Calculated properties

r²SCAN run on hafnium tin oxide Hf3SnO8 (C222), lattice parameters set to Hf3TiO8 values finished: mean distance to the nearest neighbour = 2.020 Å, mean distance from the Sn site to its 6 nearest neighbours = 2.039 Å
MACE-MPA-0 (machine-learned potential) run on cesium vanadium oxide CsVO2 (P4/mmm) (remark: not the ground state) finished: lowest optical phonon at the zone centre (negative if imaginary) = -316.1 cm⁻¹
PET-OMat-S (machine-learned potential) run on Ga2 N1 P1 (P3m1) finished: volume = 16.1 Å³ per atom
GGA-PBEsol run on ruthenium nickel germanide RuNiGe2 (P2_1), biaxially strained by -2.4% in the (010) plane finished: energy relative to the unstrained cell = 13.19 meV/atom, mean in-plane stress, positive in tension = -6.412 GPa
rSCAN run on C1 Na6 Se1 (R-3m) (remark: doubtful: it includes the strain energy of another functional's geometry) finished: formation energy = 0.08 eV per atom
AM05 run on copper indium aluminum oxide Cu3In2AlO6 (C2/m) finished: electron effective mass = 0.47 electron masses
SevenNet-l3i5 (machine-learned potential) run on lead cadmium sulfide PbCd2S3 (Cmmm) finished: lowest optical phonon at the zone centre (negative if imaginary) = -102.8 cm⁻¹
GGA-PBEsol run on hafnium zirconium titanium oxide HfZr2TiO8 (P-4m2) finished: lattice constant a = 3.529 Å, lattice constant c = 10.29 Å, density = 6.954 g/cm³, mean distance to the nearest neighbour = 2.026 Å
r²SCAN run on InNiHfF7 (Cmcm) finished: largest spin moment on one atom = 1.790 μB
DFT-LDA run on Al3InN4 (Pm-3m), -3% uniaxial strain along [110], other dimensions held (remark: doubtful) finished: hole mass (harmonic mean over directions) = 0.405 m_e
GGA-PBEsol run on intermetallic Fe2CoPd (P4/mmm) finished: volume = 12.1 Å³ per atom
r2SCAN+rVV10 run on Sb10 Te3 (R-3m) finished: density of states within about 0.4 eV of the Fermi level = 0.181 states/eV per atom